First-principles data

(101̄0)-oriented Ti₂InN₃ surface in P3̄m1, 5.3 Å thick film by PBEsol → E_surf 1.65 J m⁻²
MoAs₂ in I4/mmm, neutral interstitial hydrogen atom, As-rich limit, 27-atom supercell by PBE+D3(BJ) → formation energy 2.43 eV
CdZnP2S6 in C2, sheet, 1 layer by LDA → EA 4.26 eV
TaNbAs₂P₂ in Cm by PBEsol → heat of formation -0.65 eV/atom
CuCrS₂ in R3m, neutral copper-on-chromium antisite defect, 28-atom cell, chemical potentials of the pure elements by r²SCAN → formation energy 2.36 eV
LiSr₂ReO₆ in I4/m by PBEsol → computed VBM–CBM gap 2.06 eV
MgTaN₂ in P4/mmm by PBEsol → electronic density of states near the Fermi level (within about 0.2 eV) 0.175 states/eV per atom, mean Fermi velocity ⟨vF⟩ 9.538 10⁵ m/s
(101̄0)-oriented SnO₂ surface in P3₁21, 10.6 Å thick film by r²SCAN → ionisation energy 8.04 eV; vs experimental value: SnO2 (P42/mnm): ionisation energy = 7.9 eV
Li3TlTeSe2 in P4/mmm by PBEsol → V/N 25.9 Å³/atom
(112̄0)-oriented EuGaAl₂As surface in P3m1, 8.5 Å thick film by PBEsol (remark: doubtful) → electronic density of states near the Fermi level (within about 0.2 eV) 0.513 states/eV per atom, spin polarization near the Fermi level 75.39 %
1T-SnSe₂, 2D form, layer count 4 by PBE+D3 → cleavage energy 0.35 J m⁻²
(110)-oriented InAs surface, 8.6 Å thick film by PBE → ionisation energy 4.83 eV; vs experimental value: ionisation energy = 5.31 eV (single crystal, (110) face, 2.5e+15 carriers per cm³, 300 K, photoelectric emission)
1T-HfS₂, 2D form, layer count 1 by LDA → EA 5.35 eV
VSiC2 in P3m1, Bi substituting for V (site 2 of 2), 25% Bi by r²SCAN → electronic density of states near the Fermi level (within about 0.4 eV) 0.240 states/eV per atom
HfTaTe₄ in P2/m, iodine atom occupying a tellurium lattice site (next to 2 Hf and 1 Ta), 1 of 16 replaced by r2SCAN+D3(BJ) → unit-cell edge length a 6.625 Å, b-axis lattice constant 3.834 Å, lattice parameter c 6.847 Å, average distance from the dopant site to its 3 nearest neighbors 2.970 Å, change in average atomic volume 1.214 %
AsGaSe₂Te in Cm, 2D form, layer count 1 by HSE06 → computed minimum direct energy gap 0.330 eV
SnSi₄C in P3m1, neutral tin-on-silicon antisite defect (next to 1 Si and 3 Sn), 24-atom supercell, -1.6% in-plane biaxial strain, (0001)-oriented in the ordered crystal's frame by PBEsol → avg. 1NN radial relaxation around the defect (+ outward, − inward) 0.195 Å, greatest distance moved by any host atom 0.339 Å
NbTiS₄ in P6̄m2, neutral titanium-on-niobium antisite defect, calculated in a cell of 24 atoms by PBE+D3(BJ) → electronic density of states near the Fermi level (within about 0.4 eV) 0.512 states/eV per atom
CrFeO₃ in R3̄ by PBEsol+U → maximum site-projected spin moment 3.821 Bohr magnetons
Ga₃TeSe₂, 2D form by HSE06@PBE → computed VBM–CBM gap 2.43 eV
(111)-oriented cubic Ag₂O surface in Pn3̄m, 10.9 Å thick film by PBE+D4 → EA 4.66 eV
RuNiSi₄ in P4/mmm by MACE-MPA-0 (machine-learned potential) (remark: doubtful: it relaxed to a cell whose proportions differ from the given one's by over 8%) → G_VRH 27.01 GPa, VRH Young's modulus 76.89 GPa, second-order elastic constant C11 226.7 GPa, second-order elastic constant C12 122.0 GPa, second-order elastic constant C13 151.0 GPa, second-order elastic constant C33 207.2 GPa
Ga2InP3 in P3m1, Ti substituting for Ga (site 1 of 2), 1 in 8 by PBEsol → substitution energy 0.46 eV
YScSi2O7 in C2, neutral O vacancy (site 3 of 4), 33-atom cell by PBEsol → avg. 1NN radial relaxation around the defect (+ outward, − inward) -0.284 Å, greatest distance moved by any host atom 0.307 Å